Calculated properties

| crystal | symmetry | functional | result |
|---|---|---|---|
| KLi4Ag3Cl12 | Im-3 | DFT-r2SCAN | mean K Bader volume 20.8 Å^3; mean Li Bader volume 3.6 Å^3; mean Ag Bader volume 18.1 Å^3; mean Cl Bader volume 28.1 Å^3 |
| MgZn3S4 | Pm | DFT-r2SCAN | K/G 2.43; longitudinal acoustic velocity 5.62 km/s; transverse wave speed cT 2.90 km/s; average elastic wave velocity vm 3.25 km/s; Debye temperature 354 K; κph,min 0.85 W m-1 K-1 |